Calculated properties

Within r²SCAN+rVV10, an S atom (in FS; bonded to F, and to 3 W of the surface) of reacted SF6 (split into FS (on W) and 5 × F (on W)) on W(110) (clean surface) (θ = 0.88 nm⁻²) (remark: other products may be lower) is found to have a bond length S-F of 1.72 Å, a shortest bond length S-W (to the surface) of 2.40 Å, a longest bond length S-W (to the surface) of 2.41 Å and a height above the adsorbate-free surface's top heavy atom of 1.7 Å. Within r²SCAN+rVV10, an S atom (in F3S, which has no bond to the surface; bonded to 3 F) of reacted SF6 (split into F3S (with no bond to the surface) and 3 × F (on Cu)) on Cu(111) (clean surface) (θ = 1.14 nm⁻²) (remark: other products may be lower) is found to have a bond length S-F of 1.56 Å and a height above the adsorbate-free surface's top heavy atom of 2.8 Å.